Simulation summary

Compound; Space group; System; Functional; Remark; Result; experiment
Li2BaTiO4; I-42m, No. 121; -; DD-r2SCANH; -; theoretical E_gap 7.49 eV; -
molybdenum monophosphide; P63/mmc, No. 194; -; r2SCAN meta-GGA; -; ΔH_f -0.64 eV per atom; -
VWGe4; C2/m, No. 12; -; r2SCAN meta-GGA; -; density of states within about 0.2 eV of the Fermi energy 0.358 states/eV per atom; -
MgTiGa2; P4/mmm; -; r2SCAN meta-GGA; -; "lattice constant a 4.077 Å; c-axis length 3.894 Å; volumetric mass density 5.429 g/cc; average nearest-neighbor distance 2.819 Å; shortest center-to-vertex distance in the Ti coordination polyhedron 2.819 Å; longest Ti bond length in the first coordination shell 2.883 Å"; -
Cs2Na3H5; C2/m; -; PET-MAD-S 1.6 (machine-learned potential); -; ΔH_f -0.22 eV per atom; -
MnLi5; Cmmm; on the lattice of MnPt5; r2SCAN meta-GGA; -; frequency of the lowest Γ-point optical mode (negative values denote imaginary frequencies) 180.6 cm⁻¹; -
CsRb2KH4; Cmmm; -; r2SCAN+D3(BJ); -; "direction-averaged hole mass m_h (harmonic mean) 0.921 m_e; formation energy referenced to the Cmmm phases of Rb3KH4 and Cs3KH4 0.347 meV/atom"; -
hexagonal-diamond germanium; P63/mmc, No. 194; started as lonsdaleite; PET-OMAD-S (machine-learned potential); -; total energy with respect to the diamond structure 5.11 meV/atom; -
CsAgPo; P4/nmm, No. 129; +3% biaxial strain in the (001) plane; r2SCAN+SOC; -; "strain energy 5.683 meV/atom; avg. in-plane stress (+ = tension) 0.789 GPa"; -
BeTe; P42/mnm; -2% uniaxial strain along [110]; r2SCAN+D4; -; "frequency of the lowest Γ-point optical mode (negative values denote imaginary frequencies) 18.15 cm⁻¹; average high-frequency dielectric constant 6.580; long-wavelength refractive index n_∞ averaged over polarisation directions 2.565"; "unstrained BeTe (F-43m): refractive index = 2.65 (at 589 nm); unstrained BeTe (zinc blende, F-43m): electronic permittivity = 7 (298 K, infrared reflection)"
CsKCd2As2; C2/m; -; PET-OMAD-S (machine-learned potential); -; cell volume per atom 31.7 Å³ per atom; -
Au3Ag2; Immm, No. 71; -; rev-vdW-DF2; doubtful: it includes the strain energy of another functional's geometry; ΔH_f -0.05 eV per atom; -
Ag2HgCl2Br2; C2, No. 5; +2.25% shear strain between [001] and [010]; PBEsol+D3; -; theoretical min. direct gap 1.111 eV; -
Cu2HfS3; C2/m; -; r2SCAN meta-GGA; -; cell volume per atom 18.6 Å³ per atom; -
Sc2In2C; R-3m, No. 166; -; optPBE-vdW; -; theoretical E_gap 0.00 eV; -
silicon(IV) bromide; I-42m, No. 121; -; PET-MAD-S 1.6+D3(BJ) (machine-learned potential); without LO-TO splitting; highest phonon wavenumber at q = 0 (without LO–TO splitting) 462 cm⁻¹; -
M'-LuTaO4; P2/c; -; TPSS; doubtful: it includes the strain energy of another functional's geometry; relative total energy (C2/c phase taken as zero) -4.14 meV/atom; -
TiNb2Mn3; P4/mmm, No. 123; +0.5% uniaxial strain along [100]; AM05; -; "density of states within about 0.2 eV of the Fermi energy 0.696 states/eV per atom; spin polarization near the Fermi level -19.88 %; maximum site-projected spin moment 0.252 Bohr magnetons"; -
AuLiCu2; P4/mmm; -; r2SCAN meta-GGA; -; theoretical E_gap 0.00 eV; -
Ru2CoAl4; R-3m, No. 166; +1% uniaxial strain along [11-20]; PET-OMat-S (machine-learned potential); without LO-TO splitting; highest phonon wavenumber at q = 0 (without LO–TO splitting) 341 cm⁻¹; -
SrBiO3; R3, No. 146; -; r2SCAN meta-GGA; -; "volumetric mass density 7.056 g/cc; average nearest-neighbor distance 2.203 Å; lattice constant a 6.167 Å; c-axis length 14.77 Å; avg. distance from Sr to its 6 NNs 2.534 Å"; -
VCoSi; F-43m, No. 216; +1.6% biaxial strain in the (001) plane; DFT-LDA; -; "strain energy 7.672 meV/atom; avg. in-plane stress (+ = tension) 6.075 GPa"; -
Cu2ZnSnS2Te2; Fmm2; at 8 GPa; HSE06 hybrid DFT; -; theoretical min. direct gap 0.661 eV; -
YSbO3; R3m, No. 160; -; r2SCAN meta-GGA; -; CBM effective mass 0.68 m_e; -
YSc3Hf4Ag4; Cm; -; r2SCAN+SOC; doubtful: it includes the strain energy of another functional's geometry; formation energy referenced to the Cmcm phases of ScHfAg and YHfAg 8.022 meV/atom; -
CaTaIr; P4/nmm, No. 129; on the lattice of CaHfIr; HSE06 hybrid DFT; -; density of states within about 0.2 eV of the Fermi energy 0.558 states/eV per atom; -
Ge5Si; I-4m2, No. 119; +0.8% biaxial strain in the (001) plane; HSE06 hybrid DFT; -; theoretical E_gap 0.94 eV; -
PdAg3; P63/mmc, No. 194; -; DFT-LDA; -; density of states within about 0.2 eV of the Fermi energy 0.281 states/eV per atom; -
SbSe2S3F; P1, No. 1; on the lattice of AsSe2S3F; evGW0@r2SCAN; -; theoretical E_gap 1.60 eV; -
BaCdPH; P63mc; -; TASK; -; direction-averaged hole mass m_h (harmonic mean) 0.363 m_e; -
K2Tl3InBr6; C2, No. 5; +1.5% biaxial strain in the (001) plane, other dimensions held; DFT (PBEsol); -; "frequency of the lowest Γ-point optical mode (negative values denote imaginary frequencies) 25.90 cm⁻¹; average high-frequency dielectric constant 4.298; long-wavelength refractive index n_∞ averaged over polarisation directions 2.073"; -
Hg2Zn3S5; R3m, No. 160; +2% uniaxial strain along [11-20]; DFT-LDA; -; "strain energy 1.730 meV/atom; uniaxial normal stress (compression negative) 1.313 GPa"; -